Calculated properties

According to r²SCAN, polar orthorhombic HfO₂ (Pca2₁) with N on 3.12% of anion sites, charge-compensated by vacancies on 1.56% of O sites (epitaxial (111) film, +2% in-plane biaxial strain, Hf₃₂O₆₁N₂ supercell, single domain, 1 = long axis, 3 = direction of P with fluorite as reference) (remark: not checked against measurements) has an elastic modulus C11 of 288 GPa, an elastic modulus C22 of 384 GPa, an elastic modulus C33 of 392 GPa, an elastic modulus C23 of 115 GPa, an elastic modulus C13 of 71 GPa and an elastic modulus C12 of 99 GPa.
At the HSE06 level, wurtzite-structure Al₀.₈₃Sc₀.₁₇N with 12.5% of its cation sites occupied by La (single-domain, fully relaxed Al₃₄Sc₈La₆N₄₈ supercell, one special quasi-random structure) (remark: not checked against measurements) shows an elastic modulus C11 of 254 GPa, an elastic modulus C12 of 133 GPa, an elastic modulus C13 of 114 GPa, an elastic modulus C33 of 235 GPa and an elastic modulus C44 of 80 GPa.